{"compound": "tetragonal Li2InGaTe4", "space_group": "I-4, #82", "system": "at 8 GPa", "method": "PBEsol+U", "atomic volume [Å^3/atom]": 25.6}
{"compound": "trigonal SnPtS2Te2", "space_group": "P3m1, #156", "system": "+2% biaxial strain in the (0001) plane, other dimensions held", "method": "LDA", "DOS within ~0.2 eV of E_F [states/eV per atom]": 0.304}
{"compound": "Fr2AgGaF6", "space_group": "Fm-3m", "system": "-1.5% biaxial strain in the (111) plane", "method": "r2SCAN", "E_strained − E_unstrained [meV per atom]": 1.917, "average in-plane stress (tensile positive) [GPa]": -1.175}
{"compound": "Y4Te3SeF4", "space_group": "Cm", "method": "PBEsol", "atomic volume [Å^3/atom]": 22.9}